Calculated properties

Compound	Case	Theory	q_Hirshfeld(Cu) in product 1 [e]	new Cl–H bond length in the second product [Å]	Mayer bond order (MBO) of the newly formed Cl–H bond in the second product	Cl Hirshfeld charge (product 2) [e]
gas-phase reaction Cu[MeC(NMe)2] + Cl → Cu(CH3NC(CH3)NCH2) + HCl	Me-amd: N,N'-dimethylacetamidinate	ωB97X-D3(BJ)	0.34	1.28	0.99	-0.13